Simulation summary

Crystal; Symmetry; System; Method; Bond length N-N (at the defect) [Å]; Net spin moment [μB]
ordered Hf0.5Zr0.5O2; Pc; N(O)-N(O) pair, polar orthorhombic phase, Hf and Zr in alternate (001) planes, charge +3, at a 3-fold site of O and a 4-fold site of O, C1 symmetry; r2SCAN; 1.171; 1